Simulation summary

With HSE06 on r2SCAN geometries, we obtain for a Ga atom (neighbours O at 1.82, 1.85 and 1.88 Å; H at 1.62 Å; nearest metal Zn at 2.96 Å; 1.62 Å from the defect) at an O vacancy holding two H (charge +2; as one H on metal and a hydroxyl; the missing O was bonded to 2 In, 1 Ga and 1 Zn; nearest metals Zn at 2.0 Å, Ga at 2.1 Å, In at 2.6 Å, In at 2.7 Å and Ga at 3.3 Å) in low-density a-InGaZnO4 (ρ = 4.75 g/cm³) (remark: such values missed their lab check; a learned potential made the glass) a ⁷¹Ga quadrupole coupling C_Q (eQV_zz/h) of 15.4 MHz and a quadrupolar asymmetry parameter ηQ of 0.62.